Computed values

CaZn3O4 (P-43m, No. 215) was studied in DFT-PBEsol, where its formation energy per atom equals -1.79 eV/atom.